Compound, Space group, System, Functional, Result
ordered LiTa0.75Nb0.25O3, R3, -, r²SCAN, percent change of axes for 1 percent of volume (a) 0.38; percent change of axes for 1 percent of volume (c) 0.24
YIrGe2, Immm, holes, HSE06+SOC, Seebeck coefficient at 300 K (doping 1e+18 per cm³) -6 μV/K; Seebeck coefficient at 300 K (doping 1e+19 per cm³) -6 μV/K; Seebeck coefficient at 300 K (doping 1e+20 per cm³) -6 μV/K; Seebeck coefficient at 300 K (doping 1e+21 per cm³) -8 μV/K